Simulation summary

Within r2SCAN, gallium on the silicon site near the interface of a-SiO$_{2}$ on a-InGaZnO$_{4}$ (distance to interface 2 = 5.7 Å, in a-SiO$_{2}$, O coordination number 4) (remark: one site in one model; a metastable level in HSE06; involves a charge at which the stack's own anions bond to each other; the same calculation in HSE06 missed its lab check) is found to have a transition level above valence band of amorphous InGaZnO4 (+1/0) of 0.32 eV.